DFT results

With HSE06+SOC, we obtain for electrons in Sr3Bi2 (space group R-3) a thermopower at 900 K for a doping level of 1e+18 cm⁻³ of 73 uV/K, a thermopower at 900 K for a doping level of 1e+19 cm⁻³ of -26 uV/K, a thermopower at 900 K for a doping level of 1e+20 cm⁻³ of -148 uV/K and a thermopower at 900 K for a doping level of 1e+21 cm⁻³ of -63 uV/K.
Calculations on magnesium hafnate (MgHfO3) (space group R3c, #161) (600 K) with r2SCAN meta-GGA yield a percentage ratio of third-order to harmonic forces under classical thermal sampling of 20, a percentage of the inverse lifetime of heat-carrying phonons due to four-phonon collisions of 8 and a tunnelling contribution as a percentage of thermal conductivity of 9.
With HSE06+SOC, we obtain for Na2PdH2 (space group I4/mmm) an intrinsic charge-carrier density (ni, 300 K) of 1.8e+20 per cm³, an intrinsic charge-carrier density (ni, 600 K) of 2.1e+20 per cm³ and an intrinsic charge-carrier density (ni, 900 K) of 2.5e+20 per cm³.
Calculations on Hf2ZrNiPd3As4 (space group Pm, #6) with r2SCAN+SOC (remark: The undoped crystal's own electrons and holes change the coefficient by 10 μV/K or more up to 10²⁰ per cm³ at 300 K, up to 10²¹ at 600 K and up to 10²¹ at 900 K, and the second set's often at heavier doping and lower temperature too. Those values, of which some even have their sign reversed, hang on the overlap, and on giving electrons and holes the same relaxation time. r2SCAN can close a real gap. HSE06 gives these bands no gap) yield a Seebeck coeff. (intrinsic, 3rd most conductive direction, 300 K) of 24 uV/K, a Seebeck coeff. (intrinsic, 3rd most conductive direction, 600 K) of 21 uV/K and a Seebeck coeff. (intrinsic, 3rd most conductive direction, 900 K) of -9 uV/K.
With HSE06+SOC, we obtain for p-type transport in Ba2ZnO3 (space group C2/c, #15) a thermopower at 600 K for a doping level of 1e+18 cm⁻³ of 768 uV/K, a thermopower at 600 K for a doping level of 1e+19 cm⁻³ of 570 uV/K, a thermopower at 600 K for a doping level of 1e+20 cm⁻³ of 371 uV/K and a thermopower at 600 K for a doping level of 1e+21 cm⁻³ of 174 uV/K.
Calculations on Ca5N2S2 (space group C2/m, #12) (600 K) with r2SCAN meta-GGA yield a phonon frequency at 50% of cumulative κ_lat (grain size 100 nm) of 82 cm⁻¹ and a phonon frequency at 90% of cumulative κ_lat (grain size 100 nm) of 252 cm⁻¹.
With r2SCAN meta-GGA, we obtain for paraelectric hexagonal YGaO3 a mean polar LO phonon energy of 64 meV.
Calculations on half-Heusler TiIrSb (600 K) with r2SCAN meta-GGA yield a 50% quantile of the κL-weighted phonon frequency distribution of 68 cm⁻¹ and a 90% quantile of the κL-weighted phonon frequency distribution of 135 cm⁻¹.
With r2SCAN+U, we obtain for YCoTeO6 (space group P-31c, #163) (300 K) a median phonon mean free path for heat conduction of 50 nm, a v_median of heat-carrying phonons of 3.4 km s⁻¹ and a median lifetime of the phonons responsible for heat conduction of 14 ps.
With r2SCAN+rVV10, we obtain for KScTeSe (space group R3m, #160) a single-axis rms displacement u_rms (K, 298 K) of 0.128 Å, a single-axis rms displacement u_rms (Sc, 298 K) of 0.100 Å, a single-axis rms displacement u_rms (Te, 298 K) of 0.096 Å and a single-axis rms displacement u_rms (Se, 298 K) of 0.097 Å.
With HSE06+SOC, we obtain for MgCdSn2P4 (space group I-4) an intrinsic charge-carrier density (ni, 900 K) of 5.9e+14 per cm³.
With r2SCAN meta-GGA, we obtain for Mg4AuIn2 (space group I4/mmm) an unscreened plasma frequency of 6.9 eV, an rms electron speed at EF of 1.17 ×10⁶ m/s, a ħω_ln of 12 meV, an Allen–Dynes root-mean-square phonon frequency ω2 of 16 meV, an EPC constant λ × second moment of the phonon energy ⟨ω²⟩ of 90 meV² and a phonon energy ħω where cumulative λ(ω) reaches λ/2 of 10 meV.